DFT results

formula	space group	system	method	lowest zone-centre optic mode frequency (negative when imaginary) [cm⁻¹]
LaAuPd2 intermetallic	#160	with the lattice vectors of LaAuCu2	HSE06 hybrid DFT	43.67
HgGa4As4Se	#160	-	r2SCAN meta-GGA	23.07